{"formula": "monoclinic Na2S3", "sg": "C2", "xc": "r²SCAN", "high-frequency dielectric constant ε∞ (r2SCAN)": 4.25}
{"formula": "monoclinic TiNbO3N", "sg": "P21", "xc": "r²SCAN", "high-frequency dielectric constant ε∞ (r2SCAN)": 8.06}
{"formula": "hexagonal SrBe3O4", "sg": "P-62c", "xc": "r²SCAN", "high-frequency dielectric constant ε∞ (r2SCAN)": 2.98}
{"formula": "orthorhombic TiO2", "sg": "Pbcn", "xc": "r²SCAN", "high-frequency dielectric constant ε∞ (r2SCAN)": 6.86, "observed": "TiO2 (rutile, P42/mnm): electronic permittivity = 7.37 (weighted mean over directions)"}
{"formula": "rhombohedral CsSnH3", "sg": "R3m", "xc": "r²SCAN", "high-frequency dielectric constant ε∞ (r2SCAN)": 4.83}
{"formula": "tetragonal Hg2SnSiP4", "sg": "I-4", "xc": "r²SCAN", "high-frequency dielectric constant ε∞ (r2SCAN)": 13.20}
{"formula": "baddeleyite-type NbON", "sg": "P21/c", "xc": "r²SCAN", "high-frequency dielectric constant ε∞ (r2SCAN)": 9.41}
{"formula": "orthorhombic CdIn2SiN4", "sg": "Pmn21", "xc": "r²SCAN", "high-frequency dielectric constant ε∞ (r2SCAN)": 6.14}